When CdSnSeO6 (#149) is calculated with DFT (LDA), the E_form is -1.19 eV atom⁻¹.